First-principles data

| formula | system | theory | remark | energy of reaction from the separated gas molecule and glass, negative when energetically favored [eV] |
|---|---|---|---|---|
| amorphous InGaZnO4 network | reaction In-O + HBr → In-Br + H-O of one molecule with one In-O bond, averaged over 3 representative bonds | PBE0-D3(BJ) on r2SCAN+rVV10 geometries | the same calculation in r2SCAN+rVV10 missed its lab check on reaction energies; a learned potential made the glass; the search is unsure in glasses with a metal; at some sites the attacked bond doesn't fully break | 1.46 |